## hexagonal NiSn(10-11) surface (P6/mmm, No. 191), thickness t = 5.2 Å
r²SCAN results
vacuum work function: 4.5 eV

## CuZn3Ga (Cmcm)
TASK results
mean density of states in a window of roughly ±0.2 eV centred on EF: 0.180 states/eV per atom